DFT results

copper (Fm-3m) was studied in r2SCAN meta-GGA, where its bulk modulus (uniform strain with no internal relaxation) equals 162 GPa. Within r2SCAN meta-GGA, pentatitanium trisilicide (P6_3/mcm) is found to have a bulk modulus (uniform strain with no internal relaxation) of 154 GPa. titanium (P6_3/mmc) was studied in r2SCAN meta-GGA, where its bulk modulus (uniform strain with no internal relaxation) equals 117 GPa. am-Ta50C25N25 (spin-unpolarized) was studied in r2SCAN meta-GGA (remark: not checked against measurements; a learned potential made the glass; rough, from one cell), where its bulk modulus equals 240 GPa. tantalum hemicarbide (P-3m1) was studied in r2SCAN meta-GGA, where its bulk modulus (uniform strain with no internal relaxation) equals 289 GPa.